Computed values

Within DD-r2SCAN, C on Al's site next to a vacancy of O in alpha-Al2O3 [R-3c] (net spin 2 μB at charge -1 and 1 μB at charge -2) (remark: the same atoms are lower as another defect; it has rearranged away from the named sites; such barriers missed their lab check, and real ones can be far lower) is found to have a classical capture barrier from the configuration-coordinate curves (electron capture at charge -1) of 0.85 eV, a Marcus capture barrier (electron capture at charge -1) of 0.79 eV and a Marcus capture barrier (hole capture at charge -2) of 1.97 eV.
Within HSE06, N on O's site in HfO2 [Pca21] (on the O site with 3 Hf neighbours at a mean 2.10 Å, net spin 0 μB at charge +1 and 1 μB at charge 0) (remark: a lower electronic state was found; the carrier changes its orbital on the way; one vibration describes it poorly; from an extrapolated curve; such barriers missed their lab check, and real ones can be far lower) is found to have a classical capture barrier from the configuration-coordinate curves (electron capture at charge +1) of 0.00 eV.
Within HISS, the (Ga_Si–Au_Si) defect complex in Si (spin state with total moment 1 μB for defect charge -1 and 0 μB for defect charge -2) (remark: such barriers missed their lab check, and real ones can be far lower) is found to have a classical capture barrier from the configuration-coordinate curves (electron capture at charge -1) of 0.00 eV, a Marcus capture barrier (electron capture at charge -1) of 0.00 eV and a Marcus capture barrier (hole capture at charge -2) of 2.17 eV.